{"formula": "CuGaI4", "sg": "I-4", "xc": "DFT (r2SCAN)", "enthalpy of formation [eV/atom]": -0.48}
{"formula": "Lu2MgO4", "sg": "Fd-3m", "xc": "DFT (r2SCAN)", "total magnetic moment per atom [μB per atom]": 0.00}
{"formula": "(211) chalcopyrite BeGeAs2 surface", "xc": "DFT (r2SCAN)", "surface energy [J/m^2]": 1.00}
{"formula": "triclinic Na4P2Se6", "sg": "#1", "xc": "r²SCAN+rVV10", "total magnetic moment per atom [μB per atom]": 0.00}
{"formula": "(110) tetragonal BaTiSb2 surface", "sg": "#122", "xc": "r²SCAN+rVV10", "E_vac − EF [eV]": 3.63}
{"formula": "NaSnP", "sg": "P3m1", "xc": "r²SCAN+rVV10", "total magnetic moment per atom [μB per atom]": 0.00}
{"formula": "triclinic Cu4CoI5", "sg": "#1", "xc": "DFT (r2SCAN)", "remark": "the magnetic order is undecided", "largest site-resolved magnetic moment [μB]": 1.84, "magnetic polarization J [T]": 0.09, "E(lowest non-FM order) − E(FM) [meV per magnetic atom]": 0.0}
{"formula": "rhombohedral Ti2V2Mn3Co", "sg": "#166", "xc": "DFT (r2SCAN)", "mass density [g cm⁻³]": 6.38, "E_hull (compound itself excluded from the hull) [meV per atom]": 44, "E_coh per atom [eV/atom]": 4.35, "electronic DOS g(EF) [per eV per atom]": 0.58}
{"formula": "orthorhombic ordered ZnTe0.8S0.2", "sg": "#44", "xc": "r²SCAN+rVV10", "total magnetic moment per atom [μB per atom]": 0.00}
{"formula": "hexagonal Ba3Ca4H12BrCl", "sg": "#174", "xc": "DFT (r2SCAN)", "shear modulus [GPa]": 22, "modulus of elasticity in tension [GPa]": 57}
{"formula": "orthorhombic NbGe2 (niobium digermanide)", "sg": "#62", "xc": "DFT (LDA)", "mass density [g cm⁻³]": 8.07, "E_hull (compound itself excluded from the hull) [meV per atom]": 108, "electronic DOS g(EF) [per eV per atom]": 0.55, "experimental value": "NbGe2 (CrSi2 type, P6222): density = 8.295 g/cm³ (X-ray density)"}
{"formula": "hexagonal Pa2Ni9P", "sg": "#187", "xc": "DFT (r2SCAN)", "cell volume per atom [Å³/atom]": 13.2}
{"formula": "Ba3BiO5", "sg": "P-1", "xc": "r²SCAN+rVV10", "mass density [g cm⁻³]": 6.77, "E_hull (compound itself excluded from the hull) [meV per atom]": 39, "E_coh per atom [eV/atom]": 4.97}
{"formula": "trigonal Zn5I2O12 (zinc orthoperiodate)", "sg": "#149", "xc": "DFT (r2SCAN)", "enthalpy of formation [eV/atom]": -0.92}
{"formula": "ZrN", "sg": "P63/mmc", "case": "no spin", "xc": "r²SCAN+rVV10", "mass density [g cm⁻³]": 7.28, "E_coh per atom [eV/atom]": 7.42, "electronic DOS g(EF) [per eV per atom]": 0.102, "experimental value": "ZrN (Fm-3m): density = 7.1 g/cm³; ZrN (NaCl type, Fm-3m): cohesive energy = 7.48 eV per atom"}
{"formula": "orthorhombic Ti2CuZnGe2", "sg": "#31", "xc": "DFT (r2SCAN)", "total magnetic moment per atom [μB per atom]": 0.00}